Simulation summary

Within r2SCAN molecular dynamics, the recoil ejection of HfF from the surface of reconstructed m-HfO2(001) (initially bare) with 0.9 per nm² of O→2 F substitutions (kick along the outward normal to the group HfF as a whole with ligands that it shared with its neighbours, which has 6 Hf-O and 1 F-Hf bonds to the surface and whose Hf lies 1.42 Å below the highest atom, 1.06 nm² cell at 0 K) (remark: not checked against measurements) is found to have an outward kinetic energy left to the HfFO2 once it has escaped (estimated after a recoil of 23.85 eV) of 0.07 eV, an outward kinetic energy left to the HfFO2 once it has escaped (estimated after a recoil of 26.75 eV) of 4.30 eV and an outward kinetic energy left to the HfFO2 once it has escaped (estimated after a recoil of 32.67 eV) of 11.42 eV.